Calculated properties

Task: estimate the DFT (r2SCAN) result for an O atom (neighbours Zn at 1.93 Å (which has 3 O), Zn at 1.96 Å (4 O), In at 2.08 Å (6 O), Zn at 2.25 Å (5 O); 3.24 Å from the defect) at an O vacancy (charge +1; the missing O was bonded to 4 Zn; nearest metals Zn at 1.9 Å, Zn at 1.9 Å, Zn at 2.7 Å, Zn at 2.7 Å and Zn at 3.4 Å) in a-InGaZnO (In:Ga:Zn = 1:1:4) (remark: a learned potential made the glass; it may ionize in a larger cell; this form is never the stable one in HSE06).
Answer: s contribution to the local spin moment in the PAW sphere 0.003 electrons and on-site p spin magnetisation within the PAW radius 0.033 electrons

Q: What does HSE06 on r2SCAN+rVV10 geometries give for a free-standing (010) slab of nonpolar orthorhombic (Pbcn) Hf$_{0.5}$Zr$_{0.5}$O$_2$ with 4 cation layers (indices based on a 4.9 × 5.7 × 5.2 Å unit cell, layered Hf/Zr ordering, bare surfaces) (remark: not checked against measurements)?
A: The surface formation energy (mean of both faces) is 1.30 J m-2, the excess energy over the monoclinic bulk crystal (space group P21/c) is 605.8 meV per cation, the polymorph energy of the bulk from which the slab was cut, measured from the monoclinic (P21/c) bulk is 84.1 meV per cation and the unsigned vacuum potential jump ΔV$_{vac}$ between opposite faces is 0.16 eV.

Task: estimate the r2SCAN+rVV10 result for polar orthorhombic (Pca21) ZrO2 with Se on 1.56% of the anion sites (no applied stress, Zr$_{32}$O$_{63}$Se model cell, single-domain crystal, axis convention: 1 the longest axis, 3 parallel to P on the fluorite-referenced branch) (remark: not checked against measurements).
Answer: C11 363 GPa, C22 367 GPa, C33 354 GPa, C23 123 GPa, C13 104 GPa and C12 147 GPa

Q: What does rev-vdW-DF2//r2SCAN+rVV10 give for Si$_2$H$_6$ on bare, buckled-dimer Si$_{0.5}$Ge$_{0.5}$(100) with p(2×2) periodicity (associative (non-dissociative) adsorption at 0.82 nm⁻²) (remark: the same calculation in r2SCAN+rVV10 missed its lab check; one random arrangement of the alloy; at best metastable, as a reacted form is lower in r2SCAN+rVV10)?
A: The adsorbate binding energy E$_b$ (more negative = stronger binding) is -0.54 eV.

Task: estimate the LAK on r2SCAN geometries result for an O atom (bonded to 4 In; 3.21 Å from the defect) at interstitial H (charge -1; as H on metal; nearest metals In at 1.9 Å, In at 2.0 Å, Ga at 2.8 Å, Ga at 3.0 Å and In at 3.5 Å) in a-InGaZnO (In:Ga:Zn = 3:2:1) (remark: such values missed their lab check; a learned potential made the glass; the structure isn't a minimum in HSE06; usually not the lowest form at this charge).
Answer: C_Q (e²qQ/h) of ¹⁷O 2.91 MHz

Q: What does rev-vdW-DF2 give for the surface reaction Si$_2$H$_6$* → SiH$_3$SiH$_2$* + H* on the Ni-terminated δ-Ni$_2$Si(100) surface (axes b < a < c) (remark: it probably has a faster way to split)?
A: The Si-H separation at the saddle point for the dissociating bond is 2.08 Å, the magnitude of the TS imaginary frequency with the slab atoms held fixed is 397 cm-1, the net charge on the adsorbate at the saddle point (Bader partitioning) is -0.01 e and the zero-point energy correction to the forward activation energy is -0.04 eV.

Q: What does r2SCAN+rVV10 on rev-vdW-DF2 geometries give for an ordered monolayer of the phosphonic acid C10H6F17O3P (R-PO(OH)2 → RPO3H* + ½ H2, R = 1H,1H,2H,2H-perfluorodecyl) on bare Mo(110) surface (remark: this kind of calculation missed its lab check)?
A: The packing density with the lowest energy per molecule among 2.38, 2.86 and 3.58 is 3.58 molecules/nm².

Task: estimate the DFT (r2SCAN) result for a Ga atom (bonded to 4 O; 2.80 Å from the defect) at interstitial H (charge +1; as a hydroxyl; nearest metals Zn at 2.3 Å, In at 2.5 Å, In at 2.6 Å, Ga at 2.8 Å and Zn at 3.0 Å) in am-InGaZnO$_4$ (remark: not checked against measurements; a learned potential made the glass; without the cell's charged background, about 0.2 eV higher per unit of positive charge; with the core hole its sign may differ).
Answer: initial-state Ga 1s core-level binding energy shift relative to the Ga average in the defect-free film -0.06 eV and initial-state Ga 1s core-level binding energy shift relative to the same atom in the defect-free structure 0.07 eV

Task: estimate the hybrid DFT (HSE06) result for Ge on the Si site next to F on the O site in alpha-quartz silica (charge 0, spin 1/2, about C1 symmetry, nucleus: Ge with 3 O at 1.75 to 1.77 Å, part of the defect and with the most spin).
Answer: C$_Q$(⁷³Ge) -8.28 MHz, quadrupolar asymmetry parameter η$_Q$ 0.37, ∫(ρ↑ − ρ↓) dV over the atom's Voronoi cell 0.540 electrons, atomic s spin population ρ$_s$ (PAW sphere) 0.201 electrons, spin-up minus spin-down p occupation in the atom's PAW sphere 0.182 electrons and d-projected spin magnetization within the atom's PAW sphere 0.008 electrons

Q: What does rev-vdW-DF2 give for Sb adatom on a freestanding 1T-phase SnSe$_2$ monolayer (remark: depends on the cell's size; not checked against measurements)?
A: The binding energy of the free neutral atom to the sheet (positive if bound) is 2.49 eV.

Task: estimate the scalar-relativistic ωB97M-V result for a neutral C atom interacting with a neutral Ar atom in vacuum (b = 0 trajectory on the lowest electronic state found, as a function of relative translational energy) (remark: not checked against measurements).
Answer: turning-point distance for a collision energy of 1000 eV 0.3134 Å and turning-point distance for a collision energy of 3000 eV 0.1839 Å

Q: What does transition-state theory on HSE06-D3(BJ)//r2SCAN+rVV10 give for MoO2Cl2 adsorbed on a full inhibitor layer of 1,2,4-triazole (bound by triazole + OH* → C2H2N3* + H2O; 2.7 per nm²) on a-Al$_2$O$_3$ with a surface OH coverage of 7.2 per nm² (1.11 nm² of surface per supercell) (remark: not checked against measurements; one patch of a glass that a learned potential made; the slab has a lower form; with estimated vibrations)?
A: The activation energy of non-dissociative desorption at 400 °C (Arrhenius) is 1.25 eV, the base-10 logarithm of the rate constant for desorption of the intact molecule in s⁻¹ at 250 °C is 5.3, the base-10 logarithm of the rate constant for desorption of the intact molecule in s⁻¹ at 400 °C is 8.0 and the base-10 logarithm of the rate constant for desorption of the intact molecule in s⁻¹ at 550 °C is 9.6.